DFT results

Q: What does r2SCAN give for zinc-blende SiC (3C, F-43m) with 6.25% N substitution on the Si sublattice (3.0×10²¹ dopants/cm³) (neutral dopants in a periodic supercell, lattice constants fixed at the undoped r2SCAN values, 3m site symmetry, without SOC) (remark: not checked against measurements)?
A: The host-core-aligned shift of the conduction band minimum (CBM) with doping is 0.261 eV, the unfolded weight at the conduction band edge E$_{c}$ is 83 %, the CBM weight on N is 2.6 % and the E$_{c}$(minority spin) − E$_{c}$(majority spin) is -0.045 eV.